At the r²SCAN level, the (10-11) surface of Laves phase U2Fe3Ge (P63/mmc) (ending in U over UFe and, on the other side, ending in 2 Fe over Ge) shows a mean surface excess energy per unit area of 1.84 J/m2 and a mean surface stress (f$_{xx}$ + f$_{yy}$)/2 (tension positive) of 0.5 N/m.
According to r²SCAN, the (110) surface plane of K$_3$O(NO$_2$) (I4cm) (K termination above K$_2$O$_2$ and, on the other side, O termination above K$_2$O$_2$N$_2$) has a mean surface excess energy per unit area of 0.27 J/m2 and a mean surface stress (f$_{xx}$ + f$_{yy}$)/2 (tension positive) of 0.3 N/m.
At the r²SCAN level, the GdNi$_4$B (0001) surface (P6/mmm) (GdNi$_2$ termination above 3 Ni and, on the other side, 3 Ni termination above GdB$_2$) shows a mean surface excess energy per unit area of 1.98 J/m2 and a mean surface stress (f$_{xx}$ + f$_{yy}$)/2 (tension positive) of 1.4 N/m.
At the r²SCAN+rVV10 level, the Al$_2$TeSe$_2$ (101) surface (I4$_1$md) (Se termination above Te and 2 Al and, on the other side, Te termination above Al) shows a mean surface excess energy per unit area of 0.78 J/m2 and a mean surface stress (f$_{xx}$ + f$_{yy}$)/2 (tension positive) of -0.1 N/m.
At the r²SCAN level, the (110) surface of MnPt7 (Fm-3m) (ending in 4 Pt over MnPt3 and, on the other side, ending in MnPt3 over 4 Pt) shows a mean surface excess energy per unit area of 2.09 J/m2 and a mean surface stress (f$_{xx}$ + f$_{yy}$)/2 (tension positive) of 2.2 N/m.
According to r²SCAN, the (0001) surface of BaZn3(BO3)2F2 (P-3) (ending in Zn over BO3 and, on the other side, ending in F over Ba) has a mean surface excess energy per unit area of 0.58 J/m2, a surface LUMO depth below the bulk conduction band minimum of 0.20 eV and a mean surface stress (f$_{xx}$ + f$_{yy}$)/2 (tension positive) of 0.7 N/m.
At the r²SCAN level, the Ga$_4$As$_3$N (111) surface (P-43m) (a half layer of Ga termination above 3 Ga and, on the other side, a half layer of Ga termination above As$_3$N) shows a mean surface excess energy per unit area of 0.91 J/m2 and a mean surface stress (f$_{xx}$ + f$_{yy}$)/2 (tension positive) of 1.5 N/m.
At the r²SCAN level, the Ta$_6$C$_3$N (10-10) surface (R3) (Ta$_6$C$_3$N termination above Ta$_6$C$_3$N) shows a mean surface excess energy per unit area of 3.46 J/m2 and a mean surface stress (f$_{xx}$ + f$_{yy}$)/2 (tension positive) of 0.4 N/m.
According to r²SCAN, the zinc-blende CdO (111) surface (O termination above Cd and, on the other side, Cd termination above O) has a mean surface excess energy per unit area of 1.35 J/m2 and a mean surface stress (f$_{xx}$ + f$_{yy}$)/2 (tension positive) of -1.9 N/m. Experimentally, CdO (Fm-3m) has a mean surface energy of 0.5 J/m² (rough surface enthalpy from heat of dissolution of powder, heat of solution calorimetry).
At the r²SCAN+rVV10 level, the AsTeSe$_4$ (201) surface (C2/m) (a half layer of Se termination above Te and, on the other side, a half layer of Se termination above Se and As) shows a mean surface excess energy per unit area of 0.30 J/m2 and a mean surface stress (f$_{xx}$ + f$_{yy}$)/2 (tension positive) of -1.3 N/m.
At the r²SCAN level, a (010)-oriented Cu2ZnGeSe2S2 surface (Fmm2, #42) (ZnGeS2 termination above Cu2Se2 and, on the other side, Cu2Se2 termination above ZnGeS2) shows a mean surface excess energy per unit area of 0.52 J/m2 and a mean surface stress (f$_{xx}$ + f$_{yy}$)/2 (tension positive) of 0.9 N/m.
At the r²SCAN level, the (0001) surface of SmCuSn (P63mc) (ending in half a plane of Sm over Cu and, on the other side, ending in half a plane of Sm over Sn) shows a mean surface excess energy per unit area of 1.41 J/m2 and a mean surface stress (f$_{xx}$ + f$_{yy}$)/2 (tension positive) of 0.8 N/m.